Tantalum replacing titanium (Ta_Ti) in SrTiO3 (No. 123) ((001)-oriented, in-plane biaxial strain of -0.75%, 1 of 8 sites doped) was studied in rSCAN (remark: doubtful: it includes the strain energy of another functional's geometry), where its substitution energy equals 0.9 eV.
Within PBEsol, selenium replacing phosphorus (Se_P) in AlGaNP (No. 160) (substitution level 1/7) is found to have a computed gap between filled and empty levels of 0.000 eV.